DFT results

SiO2 (P41212) (α-cristobalite structure, in tension along [001], other stresses relaxed) was studied in DFT-r2SCAN, where its d(Si–O) of the most stretched bond at tensile strain ε = 0% equals 1.614 Å, its d(Si–O) of the most stretched bond at tensile strain ε = 1% equals 1.614 Å and its d(Si–O) of the most stretched bond at tensile strain ε = 2.5% equals 1.613 Å.